Computed values

Crystal & System & Method & Result \\
\hline
gaseous CHFI⁻ & singlet, anion of: fluoroiodomethyl radical & ωB97X-D3(BJ) & charge on the C atom from Hirshfeld population analysis (HPA) -0.30 e; charge on the H atom from Hirshfeld population analysis (HPA) -0.03 e; charge on the F atom from Hirshfeld population analysis (HPA) -0.20 e; charge on the I atom from Hirshfeld population analysis (HPA) -0.48 e \\
wz-AlN with a cation-site Gd concentration of 4.17% & stress-free, Al$_{46}$Gd$_{2}$N$_{48}$ SQS supercell, one configuration & r2SCAN+rVV10 & cell volume per cation 21.31 Å3; c-to-a ratio 1.599; mean u parameter 0.3822 \\